{"formula": "orthorhombic IrRu3", "sg": "Cmmm", "xc": "r²SCAN+SOC", "volume [Å³ per atom]": 13.7}